- zinc-blende GaAs (F-43m), pair made of S on the As site and antisite Ga on the As sublattice, charge +1, spin 1, about Cs symmetry, nucleus: As with 4 Ga at 2.45 to 2.47 Å, 4.01 Å from the atom with the most spin, mean of 2 alike: HSE06 hybrid DFT (remark: the ground state is unsure; the isotropic part lacks core polarization; in a test radical the isotropic part was over 25% off the all-electron value) principal ⁷⁵As hyperfine value (smallest in size) 2.74 MHz, principal ⁷⁵As hyperfine value (middle in size) 4.04 MHz, principal ⁷⁵As hyperfine value (largest in size) 38.9 MHz